| Formula | Symmetry | Method | Volume [Å³/atom] |
|---|---|---|---|
| Al3BP4 | P63mc | r²SCAN | 18.1 |